Calculated properties

crystal & symmetry & method & remark & result \\
\hline
Ta4Mo & I4/m & r2SCAN meta-GGA & - & ε″ (interband, 3 eV) 19; ε″ (interband, 5 eV) 16 \\
Ra3MnTa2O9 & P-3m1 & r²SCAN+U & - & m* of holes parallel to the (001) plane 1.7 m0; effective mass of holes in the c direction 1.8 m0 \\
Y2Rh2Si & C2/c & r2SCAN meta-GGA & - & ε″ (interband, 3 eV) 13; ε″ (interband, 5 eV) 7.6 \\
LaIrInGa4 & P4/mmm & r2SCAN meta-GGA & - & In 5s electron count per atom (filled states) 1.0; occupied In 5s band center relative to the Fermi level -5.35 eV; In 5p electron count per atom (filled states) 1.8; occupied In 5p band center relative to the Fermi level -2.91 eV; Ga 4s electron count per atom (filled states) 1.1; occupied Ga 4s band center relative to the Fermi level -6.39 eV \\
ZrTeS2 & P21/m & HSE06 hybrid DFT & - & calculated band gap 0.57 eV \\
KTlAgBr6 & C2 & r²SCAN+rVV10 & - & VB1–VB2 splitting in the spin channel of the VBM 0.29 eV \\
V6Al2Sn & C2/m & r2SCAN meta-GGA & - & dNN(V–V) 2.59 Å; dNN(V–Al) 2.65 Å; dNN(V–Sn) 2.72 Å \\
Ca2PdGa6 & C2/m & r2SCAN meta-GGA & - & real part of the relative permittivity at 633 nm -8.2; optical dielectric constant (imaginary part, 633 nm) 28 \\
Sc4AgGa12 & Im-3m & r2SCAN meta-GGA & - & calculated band gap 0.00 eV \\
Hf3SiC & Cmcm & r2SCAN meta-GGA & - & second-order elastic constant C11 263 GPa; second-order elastic constant C12 135 GPa; second-order elastic constant C13 116 GPa; second-order elastic constant C22 243 GPa; second-order elastic constant C23 99.9 GPa; second-order elastic constant C33 347 GPa \\
Nb2IrS6 & C2/m & r²SCAN+rVV10 & metallic, and in good metals electrons carry most of the heat & bulk/shear modulus ratio 1.73; longitudinal sound velocity 3.89 km/s; sound velocity vT (shear mode) 2.23 km/s; mean sound velocity vm 2.47 km/s; Debye temperature (ΘD) 273 K; minimum lattice thermal conductivity 0.64 W m⁻¹ K⁻¹ \\
Sr2(HF2)(PF6)F2 & P-1 & r2SCAN meta-GGA & - & energy above the hull (EAH) 14 meV atom⁻¹; crystal binding energy relative to isolated atoms 4.57 eV per atom; ρ_calc 3.59 g/cm^3 \\
La3Au4Sn2 & C2/m & r2SCAN meta-GGA & - & unscreened free-carrier plasma energy ħω_p 2.78 eV; lowest principal unscreened plasma frequency 2.20 eV; lowest volume plasmon energy Ep 12.07 eV; plasmonic quality factor −ε1/ε2 at 633 nm 0.09; αs (opaque sample) 46 %; T_vis of a 10 nm film 30 % \\
K2WF7 & C2/c & HSE06 hybrid DFT & - & calculated smallest valence-to-conduction band separation at the same k-point 1.96 eV \\
Rb2ScUSe4 & P2/m & r²SCAN+rVV10 & - & average Bader charge of Rb 0.78 e; average Bader charge of Sc 1.81 e; average Bader charge of U 1.85 e; average Bader charge of Se -1.30 e \\
Zr5Co2Pt & I4/mcm & r2SCAN meta-GGA & - & intensity reflection coefficient at 450 nm 55 %; intensity reflection coefficient at 550 nm 57 %; intensity reflection coefficient at 633 nm 60 %; intensity reflection coefficient at 650 nm 61 % \\
K3Ag3P2 & R-3m & r²SCAN+rVV10 shifted to the HSE06 gap & - & static refractive index n(0) 2.73; ε_inf 7.44; refractive index at a wavelength of 589 nm 3.41; double refraction at long wavelengths 0.191; birefringence (λ = 589 nm) 0.666; direct absorption edge (α = 1 μm⁻¹) 1.74 eV \\
PdAu4In & C2/m & r2SCAN meta-GGA & - & In 5p electron count per atom (filled states) 2.3; occupied In 5p band center relative to the Fermi level -4.40 eV \\
YAu4Zn & C2/m & r2SCAN meta-GGA & - & principal component of the electric field gradient at the yttrium site -3.07 ×10²¹ V/m²; Y quadrupolar asymmetry parameter ηQ 0.01; principal component of the electric field gradient at the zinc site 4.16 ×10²¹ V/m²; Zn quadrupolar asymmetry parameter ηQ 0.51; abs(CQ) for Zn 12.3 MHz; maximum zinc nuclear quadrupole resonance (NQR) frequency 3.52 MHz \\
Sc3Ag2Al4 & C2/m & r2SCAN meta-GGA & - & atomic volume 18.7 Å3/atom \\
ScMgPdCu & F-43m & r2SCAN meta-GGA & - & G-modulus 36.2 GPa; elastic modulus 96.8 GPa; negative ratio of transverse to axial strain 0.34; ρ_calc 6.02 g/cm^3; hydrostatic bulk modulus 99.2 GPa; universal anisotropic index 0.36 \\
La6CoI10 & P-1 & r²SCAN+rVV10 & - & dNN(La–Co) 2.64 Å; dNN(La–I) 3.16 Å \\
PdPt5Sn2 & Pbam & r2SCAN meta-GGA & - & real part of the relative permittivity at 633 nm 7.7; optical dielectric constant (imaginary part, 633 nm) 45 \\
Li2SrNiH8 & P-3m1 & r2SCAN meta-GGA & - & r2SCAN band gap without spin-orbit coupling 0.71 eV \\